Calculated properties

r2SCAN gives an In atom (with a share of the trapped electrons; neighbours O at 2.11, 2.18 and 2.23 Å; nearest metal In at 2.80 Å; 3.6 Å from the defect) at interstitial H (charge -1; as a hydroxyl; nearest metals Ga at 2.3 Å, Ga at 2.8 Å, In at 3.3 Å, In at 3.3 Å and In at 3.6 Å) in amorphous InGaZnO<sub>4</sub> generated with a cooling rate of 270 K/ps (remark: such values missed their lab check, which had only other elements; a learned potential made the glass; metals trap two of the electrons, and in HSE06 such forms are almost never as stable as charge +1) a quadrupole coupling C_Q of ¹¹⁵In of -293 MHz and a field-gradient asymmetry η of 0.27.